Within HSE06-D3(BJ)//r2SCAN+rVV10, the reaction N-H* + HfCp2Me2 → N-Hf(C5H5)2Me* + CH4 (HfCp2Me2 = bis(cyclopentadienyl)dimethylhafnium) at a full inhibitor layer of acetic acid (bound by AcOH + NH2* → C2H3O2* + NH3; 4.3 per nm²) on amorphous Si3N4 with 4.3 NH2 and 4.3 NH per nm² (1.16 nm² cell) (remark: not checked against measurements; its edge-sharing tetrahedra may be unusually reactive; one patch of a glass that a learned potential made; the slab has a lower form) is found to have a ΔE_rxn (separated reactants → adsorbed products) of 0.84 eV and a ΔE_r for non-interacting reactants going to non-interacting products of -0.49 eV.
Within r2SCAN+rVV10//rev-vdW-DF2, the surface reaction NO(ads) → N(ads) + O(ads) on Al/Ni-terminated NiAl(110) (remark: not checked against measurements) is found to have a ΔE_r (each adsorbed species calculated separately) of -2.72 eV.
Within RPBE//rev-vdW-DF2, cyclo[CH(O)CHCHCHCHCH](ad) → C6H6(ad) + O(ad) on ruthenium (0001) (remark: not checked against measurements) is found to have a ΔE_r (each adsorbed species calculated separately) of -1.23 eV.
The reaction OH* + BuSH → SBu* + H2O (BuSH = butanethiol) on hydroxylated monoclinic ZrO2(-111), with 4.5 bridging OH per nm² (1.33 nm² cell) was studied in ωB97M-V//r2SCAN+rVV10 (remark: not checked against measurements), where its ΔE_rxn (separated reactants → adsorbed products) equals -1.25 eV, its ΔE_r for non-interacting reactants going to non-interacting products equals -0.18 eV and its E_des of the gaseous product equals 1.07 eV.
Within rev-vdW-DF2, the reaction Al(CH3CH(CH2)CH3)2(CH3)* → Al(CH3CH(CH2)CH3)(CH3)* + CH3CH(CH2)CH3* on Al-terminated Al3Ti(110) (remark: this method puts whole depositions too far uphill) is found to have a ΔE_r (each adsorbed species calculated separately) of -0.30 eV.
the elementary step CH3C(N)NH* + * → CH3C(N)N* + H* on Co(0001) was studied in RPBE//rev-vdW-DF2 (remark: not checked against measurements), where its ΔE_r (each adsorbed species calculated separately) equals 0.19 eV.
the reaction SiClF2* → SiF2* + Cl* on Si-terminated Mo5Si3(110) was studied in r2SCAN+rVV10//rev-vdW-DF2 (remark: not checked against measurements), where its ΔE_r (each adsorbed species calculated separately) equals -0.63 eV.
dissociation of adsorbed CH3CH(CH3)NH2 into CH3CH(CH3)NH* and H* on Al-terminated θ-CuAl2(001) was studied in rev-vdW-DF2 (remark: not checked against measurements), where its ΔE_r (each adsorbed species calculated separately) equals -0.38 eV.
Within r2SCAN+rVV10, the reaction SiH2Cl* → SiH2* + Cl* (decomposition of an adsorbed fragment; the group's Cl moves to a surface Si atom that is three or more bonds from its site, and its Si atom bonds to a surface Si atom that is two bonds from its site) at the two atoms of one dimer (Si-SiH2Cl and Ge-Cl) on otherwise uncovered silicon (001) surface with 2×1 periodicity (surface supercell of 2.36 nm²) (remark: not checked against measurements; a state with two lone dangling bonds may have a lower, spin-polarized form) is found to have a Δ_rE of -0.67 eV.
Within HSE06-D3(BJ)//r2SCAN+rVV10, the reaction H* + H* → H2(g) (recombinative desorption) at the two atoms of one dimer (Ge-H and Ge-H) on otherwise bare Si0.75Ge0.25(001)-2×1 surface, biaxially strained by −1.0% to match the in-plane lattice of Si (surface supercell of 2.36 nm²) (remark: not checked against measurements; one random arrangement of the alloy; other bonds change too; the surface rearranged as it relaxed) is found to have a reaction energy to the separated products of 1.25 eV, a reaction energy to the adsorbed products, before desorption of 1.14 eV and a desorption energy of the gas-phase product of 0.11 eV.
Within rev-vdW-DF2//r2SCAN+rVV10, the reaction [I]* + Hf(NMe2)4 → NMe2* + [I]Hf(NMe2)3 (Hf(NMe2)4 = tetrakis(dimethylamido)hafnium) at a full inhibitor layer of iodoethane (bound by EtI → C2H5* + I*; 2.7 per nm²) on bare Cu(111) (1.48 nm² cell) (remark: not checked against measurements) is found to have a ΔE_r for non-interacting reactants going to non-interacting products of 0.79 eV.
The reaction OH* + phenol → OPh* + H2O on a-Al2O3 (7.2 OH/nm²) (supercell area of 1.11 nm²) was studied in rev-vdW-DF2//r2SCAN+rVV10 (remark: not checked against measurements; one patch of a glass that a learned potential made; other bonds change too; the slab has a lower form), where its ΔE_r for non-interacting reactants going to non-interacting products equals -0.47 eV and its E_des of the gaseous product equals 0.16 eV.